Simulation summary

At the optPBE-vdW level, the (001) surface of CaMgAuAl in C2/m (22.7 Å film) (remark: doubtful: it includes the strain energy of another functional's geometry) shows a surface energy of 0.98 J/m².